Computed values

Compound; Symmetry; Method; Formation energy [eV per atom]
orthorhombic Zr2I5Br; Amm2, no. 38; rVV10; -1.37
orthorhombic CsAsS3; Immm, no. 71; PET-MAD-S 1.6 (machine-learned potential); -0.65